Simulation summary

[PW6B95-D3(BJ)//ωB97X-D3(BJ)] gas-phase abstraction Ru(C6H6)(chd) + O → Ru(cyclo[CH2CHCHCHCHCH])(C6H6) + OH, chd: 1,3-cyclohexadiene (remark: the same calculation in ωB97M-V missed its lab check on transition metals' reaction enthalpies): enthalpy change from reactants to products at 298 K = -79.4 kJ mol⁻¹
[r2SCAN+rVV10] HBr on fluorinated MgO(111) exposing 13.1 bridging F per 100 Å², coverage 1.09 per nm², intact (remark: not checked against measurements): energy of adsorption, negative when adsorption is favorable = -0.14 eV
[r2SCAN+rVV10//rev-vdW-DF2] reaction MoCp(CO)2(NO)(g) + 3/2 HCHO(g) → Mo(s) + 3/2 C2H2(g) + HCN(g) + 9/2 CO(g) + 2 H2(g) (remark: this method missed its lab check, putting depositions too far uphill): reaction energy without zero-point or thermal corrections = 7.41 eV, free energy of reaction, ΔGr, at 200 °C and a partial pressure of 1 bar for each gas = 2.13 eV, free energy of reaction, ΔGr, at 300 °C and a partial pressure of 1 bar for each gas = 1.18 eV, free energy of reaction, ΔGr, at 400 °C and a partial pressure of 1 bar for each gas = 0.23 eV
[transition-state theory with Eckart tunneling on ωB97M-V//ωB97X-D3(BJ)] protonolysis reaction MoH3Cl(g) + H2(g) → MoH4(g) + HCl(g) (remark: this method missed its lab check on rates): high-pressure-limit log₁₀(reaction efficiency per collision) at 100 °C = -21.0, high-pressure-limit log₁₀(reaction efficiency per collision) at 200 °C = -16.9, high-pressure-limit log₁₀(reaction efficiency per collision) at 300 °C = -14.2, high-pressure-limit log₁₀(reaction efficiency per collision) at 400 °C = -12.3